IrAsTe (space group #198); r²SCAN+rVV10; modulus of elasticity in shear: 104 GPa; E: 257 GPa
Si$_{2}$B$_{7}$P$_{7}$(02$\bar{2}$1) surface (space group #160); DFT-r2SCAN (remark: may be polar); E$_{surf}$: 1.75 J m⁻²
TiNb$_{2}$C$_{3}$ (space group #71); DFT-r2SCAN; ΔH$_{f}$: -0.78 eV/atom
TiSnF6 (space group P1); DFT-r2SCAN; ε$_{∞}$ (r2SCAN): 2.94
Fe$_{2}$TiSb (space group #225); DFT-r2SCAN; modulus of elasticity in shear: 92 GPa; E: 230 GPa
AgZn$_{2}$AlO$_{4}$ (space group #121); DFT-HSE06; calculated E$_{g}$ (direct): 2.43 eV
RuAs$_{4}$ (space group #15), wavelength: 980, thickness: 1000, diameter: 20, bias: 1, gap: HSE06, bands: hse06; AMSET (on HSE06's bands); μ$_{e}$ in the photodiode: 473.5 cm²/Vs; μ$_{h}$ (photodiode): 593.5 cm²/Vs
Tl$_{2}$Ag$_{2}$HgZn$_{3}$As$_{4}$Se$_{12}$ (space group #1); DFT-r2SCAN; r2SCAN phonon thermal conductivity in the a direction at room temperature from Boltzmann transport theory: 0.29 W/mK; κ$_{ph}$(300 K) parallel to b from the Peierls–Boltzmann equation at the r²SCAN level: 0.29 W/mK; c-axis lattice thermal conductivity at room temperature from the Boltzmann transport equation with r2SCAN: 0.28 W/mK; Λ at κ$_{cum}$/κ$_{L}$ = 0.5 (r2SCAN phonon BTE, 300 K): 2.6 nm; average lattice thermal conductivity κ$_{L}$ at room temperature without isotope scattering (Boltzmann transport equation, r2SCAN): 0.29 W/mK; 4-phonon to total scattering rate ratio for heat-carrying modes (phonon BTE, r2SCAN, 300 K): 20.3 %
WC-type vanadium nitride; DFT-r2SCAN; total magnetic moment per atom: 0.00 μ_B/atom
rutile tin dioxide; r²SCAN, of the electrons alone, at long wavelengths; birefringence δ: 0.086; optical refractive index: 2.029; vs measured: size of the birefringence 0.096 (cassiterite (tetragonal)), refractive index 2.04 (cassiterite, at 589 nm, mean over polarisations)
zinc silicate-III(310) surface; DFT-r2SCAN; E$_{surf}$: 0.91 J m⁻²
TbInF$_{4}$ (space group #8); DFT-r2SCAN; volume: 17.4 A^3/atom
La$_{5}$InS$_{4}$ (space group #87); phonons alone in r²SCAN, at 300 K; r2SCAN electron mean free path at room temperature: 7.0 nm
V3BN (space group Pnma); DFT-r2SCAN; calculated density: 6.00 g/cm³; energy above the convex hull of competing phases: 52 meV atom⁻¹; cohesive energy of the solid: 5.97 eV/atom; density of states at the Fermi level: 0.50 per eV per atom
CaAl$_{2}$C$_{2}$ (space group #164), gap: own, wavelength: 193, period: 100, width: 30, height: 150; Meep, on r²SCAN; polarization extinction ratio (PER) of the wire grid at 193 nm: 31.3 dB; wire-grid polarizer transmittance at 193 nm: 25 %
Sr$_{2}$Mg$_{2}$O(BO$_{3}$)$_{2}$ (space group #166); r²SCAN+rVV10 (remark: without LO-TO splitting); top zone-centre optical mode: 1269 cm⁻¹
Ni$_{3}$Ga$_{5}$Ge (space group #156); DFT-r2SCAN; calculated E$_{gap}$: 0.00 eV
TiSi$_{2}$O$_{6}$(001) surface (space group #5); DFT-r2SCAN; E$_{surf}$: 0.58 J m⁻²
LiGaAl$_{2}$O$_{5}$ (space group #46); DFT-r2SCAN; calculated E$_{gap}$: 4.15 eV
ZrBr2 (space group P63/mmc), carriers: holes; PBEsol, with the gap widened to HSE06's; electronic part of the relative permittivity after widening the bandgap to that of HSE06: 9.1; total (electronic + ionic) dielectric constant with the gap shifted to that of HSE06: 9.2
Cu$_{3}$BeTe$_{4}$ (space group #121), spin-orbit: if heavy; the bands' velocities (r²SCAN, with PBEsol's spin-orbit correction); r2SCAN plasma frequency: 3.35 eV
YNb$_{3}$O$_{6}$ (space group #182); DFT-r2SCAN; bulk modulus B: 169 GPa
Y$_{4}$CuGa$_{12}$ (space group #229); DFT-r2SCAN; calculated density: 6.62 g/cm³; energy above the convex hull of competing phases: 35 meV atom⁻¹; cohesive energy of the solid: 3.74 eV/atom; density of states at the Fermi level: 0.43 per eV per atom
Li2PdAu (space group P4/mmm); DFT-r2SCAN; calculated density: 9.35 g/cm³; energy above the convex hull of competing phases: -10 meV atom⁻¹; cohesive energy of the solid: 3.17 eV/atom; density of states at the Fermi level: 0.24 per eV per atom
BiCuO$_{2}$ (space group #11); r²SCAN+rVV10; total magnetic moment per atom: 0.00 μ_B/atom
Sc$_{3}$HfN$_{4}$ (space group #139); DFT-r2SCAN; ΔH$_{f}$: -2.18 eV/atom
Zr$_{3}$GeO (space group #63); r²SCAN with the coupling to phonons; r2SCAN electronic specific heat coefficient γ, including any spin-orbit correction: 5.50 mJ/(mol K²)
K$_{3}$Ag$_{2}$ (space group #15); DFT-r2SCAN; ρ(300 K): 41.6 μΩ-cm
Ba$_{5}$Bi$_{6}$O$_{18}$ (space group #146); DFT-r2SCAN; bulk modulus B: 104 GPa
orthorhombic B₂O₄Zn (space group Pnma, No. 62), temperature: 300; Boltzmann equation in PET-MAD, on a structure that the potential relaxed and DFT didn't; mean phonon thermal conductivity κ$_{ph}$ at room temperature from the Peierls-Boltzmann equation with a learned interatomic potential: 26.82 W/mK; lattice thermal conductivity along the most conductive direction at room temperature from the Boltzmann transport equation with a machine-learned potential: 31.85 W/mK; lattice thermal conductivity along the least conductive direction at room temperature (BTE, machine-learned potential): 17.12 W/mK; anisotropy factor κ$_{lat}$(max)/κ$_{lat}$(min) at room temperature from the BTE with MLIP force constants: 1.86; directionally averaged lattice thermal conductivity κ$_{L}$ of the isotopically pure crystal at room temperature from the phonon BTE with an ML potential: 28.17 W/mK; average phonon linewidth as a percentage of frequency at room temperature from a BTE calculation with a machine learning potential (MLP): 0.86 %
delafossite LaCuO$_{2}$ (space group #166), temperature: 300, mass of: Cu, mass: 197.0; Boltzmann equation in r²SCAN, with Cu's mass set to 197; r2SCAN Boltzmann-transport lattice thermal conductivity κ$_{lat}$ at room temperature, averaged over x, y and z, with the mass of one element artificially changed: 11.03 W/mK; lattice thermal conductivity along the most conductive direction at room temperature (BTE, r2SCAN, atomic mass of one element changed): 15.17 W/mK; smallest principal component of the lattice thermal conductivity tensor at room temperature from the Boltzmann transport equation with r²SCAN and a modified mass for one element: 8.96 W/mK; lattice thermal conductivity anisotropy κ$_{max}$/κ$_{min}$ at room temperature with one element's mass changed (BTE, r2SCAN): 1.69; orientationally averaged lattice thermal conductivity κ$_{l}$ at room temperature with monoisotopic elements and mass substitution on one species (Peierls–Boltzmann equation, r2SCAN): 11.24 W/mK; mean relative phonon linewidth at room temperature (BTE, r2SCAN, one element's mass changed): 2.73 %
In$_{2}$Si$_{2}$O$_{7}$ (indium disilicate) (space group #227), temperature: 300, mass of: In, mass: 27.0; Boltzmann equation in PET-MAD, on a structure that the potential relaxed and DFT didn't, with In's mass set to 27; wave-like tunneling fraction of κ$_{L}$ at room temperature from the Boltzmann transport equation with a machine learning potential and one element's atomic mass altered: 23.44 %; relative contribution of four-phonon processes to the scattering of heat-carrying modes at room temperature, from the Boltzmann transport equation with a machine-learned potential and one element's atomic mass modified: 10.9 %; phonon mean free path at 50% cumulative lattice thermal conductivity at room temperature (BTE, machine-learning potential, one element's mass changed): 7.8 nm; κ$_{L}$ along a at room temperature (MLIP + BTE, one element's mass changed): 5.12 W/mK; MLIP-based phonon thermal conductivity in the b direction at room temperature from Boltzmann transport theory with one element's mass artificially altered: 5.12 W/mK; phonon thermal conductivity in the c direction at room temperature from the Boltzmann transport equation using a machine-learned interatomic potential, with one element's mass altered: 5.12 W/mK